Calculated properties

Q: What does r²SCAN+rVV10 give for C12H20N6O8S2Zn [C2/m, #12]?
A: The ΔE(VB1–VB2) is 0.03 eV.

Task: estimate the r2SCAN result for Y6C2OS3 [C2/m, #12].
Answer: G-modulus 78.1 GPa, E-modulus 191 GPa, Poisson's ratio ν 0.22, density 5.04 g cm⁻³, bulk modulus (K) 114 GPa and universal anisotropy index A^U 0.21